First-principles data

Re5Ga in #65
functional: r2SCAN meta-GGA
electronic density of states near the Fermi level (within about 0.2 eV): 0.892 states/eV per atom